Crystal & Space group & Theory & Result \\
\hline
Ba$_2$PtH$_2$S & P$\bar{6}$m2 & r2SCAN with spin-orbit coupling & Rashba coefficient of the conduction edge in r2SCAN 0.23 eV Å; share of the conduction edge's spins on one axis in r2SCAN 64 %; overall share of the conduction edge's spins on one axis in r2SCAN 36 %; valley splitting of the valence edge in r2SCAN 0.000 meV \\
TlBa$_2$BiS$_4$ & Cm & r2SCAN with spin-orbit coupling & Rashba coefficient of the conduction edge in r2SCAN 1.68 eV Å; share of the conduction edge's spins on one axis in r2SCAN 98 %; overall share of the conduction edge's spins on one axis in r2SCAN 98 %; valley splitting of the valence edge in r2SCAN 0.000 meV \\
BaSrTi$_2$O$_6$ & Cm & r2SCAN with spin-orbit coupling & Rashba coefficient of the conduction edge in r2SCAN 0.02 eV Å; valley splitting of the valence edge in r2SCAN 0.000 meV \\
Ga3PTe3 & C2221 & r2SCAN with spin-orbit coupling & Rashba coefficient of the conduction edge in r2SCAN 0.38 eV Å; share of the conduction edge's spins on one axis in r2SCAN 59 %; overall share of the conduction edge's spins on one axis in r2SCAN 58 %; valley splitting of the valence edge in r2SCAN 0.000 meV \\